[LDA] Sc2Te3 in R-3m, sheet, 1 layer: electron affinity = 5.0 eV
[PET-MAD-S 1.6+D3(BJ) (machine-learned potential)] monoclinic InB3N2P2 in P2_1/m: formation energy from the elements = -0.1 eV atom⁻¹
[revPBE] trigonal TaSnSe4 in P-3m1: D(E) averaged from about 0.4 eV below to about 0.4 eV above EF = 0.309 states/eV per atom
[r2SCAN] rhombohedral ordered Sn0.5Ge0.5S0.5Se0.5 in R3m, (11-20) surface, thickness t = 4.0 Å: calculated minimum vertical band gap = 1.731 eV
[PET-MAD-S 1.6 (machine-learned potential)] rhombohedral MgAg in R-3m: lowest ω_opt(Γ) (< 0 if imaginary) = 117.6 1/cm
[PBEsol] cubic ordered ZnTe0.25S0.75 in P-43m: V/N = 22 A^3/atom
[PBEsol] monoclinic TiMoN2 in C2/m, substitutional W impurity at the Mo site (WMo) (site 3 of 3), on 1 of 8 sublattice sites: unit-cell parameter a = 9.809 angstrom, b lattice parameter = 5.658 angstrom, lattice parameter c = 5.543 angstrom, average of the 6 shortest interatomic distances from the doping site = 2.124 angstrom, volume change per atom = 0.085 %
[HSE06] orthorhombic HPbOBr in Pnma: calculated E_gap = 4.1 eV